First-principles data

r²SCAN run on TiNb2HfO8 [Pm], uniaxial [100] strain of +2.4% finished: a-axis length = 4.914 Å, length of lattice vector b = 3.027 Å, c-axis length = 9.437 Å, mass per unit volume = 6.390 g/cm^3, mean NN distance = 1.999 Å, shortest Ti–neighbor distance in the first coordination shell = 1.957 Å
GGA-PBE run on Hf4ZrC2N3 [Imm2] finished: a-axis length = 3.252 Å, length of lattice vector b = 4.588 Å, c-axis length = 16.25 Å, mass per unit volume = 11.94 g/cm^3, mean NN distance = 2.272 Å, shortest N–neighbor distance in the first coordination shell = 2.254 Å
DFT-LDA run on Sc3GaO6 [R3] finished: a-axis length = 5.191 Å, c-axis length = 13.82 Å, mass per unit volume = 4.643 g/cm^3, mean NN distance = 1.989 Å, shortest O–neighbor distance in the first coordination shell = 1.941 Å, longest O bond length in the first coordination shell = 2.166 Å
PBE+D3(BJ) run on ReMoS3Se [P3m1], +1.5% isotropic strain within the (0001) plane finished: a-axis length = 3.182 Å, c-axis length = 12.20 Å, mass per unit volume = 7.099 g/cm^3, mean NN distance = 2.422 Å, shortest S–neighbor distance in the first coordination shell = 2.367 Å, longest S bond length in the first coordination shell = 2.410 Å